We ran DFT (r2SCAN) on Ge2BiGaTe5 in P3m1 (remark: doubtful: it includes the strain energy of another functional's geometry) and found that its E_f is -0.10 eV atom⁻¹.
When AuGaSTe in Aem2 is calculated with PET-OMat-S (machine-learned potential), the E_f is -0.25 eV atom⁻¹.